DFT results

| compound | symmetry | case | theory | remark | result | lab value |
|---|---|---|---|---|---|---|
| Co2PdFe9 | P4/mmm | - | vdW-DF2 | - | net spin moment 2.1 μB/atom | - |
| HfTiO₄ | P4̄2₁m, tetragonal | +1% biaxial strain in the (001) plane, other dimensions held | r2SCAN meta-GGA | - | computed bandgap energy 2.6 eV | HfTiO4 (orthorhombic, Pbcn): optical gap 3.42 eV (film, annealed, indirect allowed transition, XPS Hf:Ti 0.38:0.62, optical absorption) |
| C4H6Cl10Ge4 | P-1 | +1% uniaxial strain along [010], other dimensions held | r²SCAN+D3(BJ)-ATM | - | strain energy 0.072 meV/atom; uniaxial normal stress (compression negative) 0.126 GPa | - |
| famatinite-type Cu₃AsSe₄ | - | +1.8% shear strain between [100] and [001] | HSE06 hybrid DFT | - | computed bandgap energy 0.0 eV | unstrained Cu3AsSe4 (I-42m): band gap 0.88 eV (298 K) |
| Sn3Si5 | Pmm2 | on the lattice of Ge3Si5 | r2SCAN meta-GGA | - | mean nearest-neighbour (NN) spacing 2.331 Å; mean Sn-site bond distance (CN = 4) 2.492 Å | - |
| V₅Mo₃ | P4/mmm, tetragonal | - | RPA@r²SCAN | - | formation energy -0.1 eV per atom | - |
| Zn3SnHg2S6 | P1 | -1.2% uniaxial strain along [100] | DFT (PBEsol) | - | mean atomic volume 23 Å³ per atom | - |
| Ru₃Ir₂NiAl₂ | P4/mmm, tetragonal | - | HSE06 hybrid DFT | doubtful: it includes the strain energy of another functional's geometry | formation energy -0.3 eV per atom | - |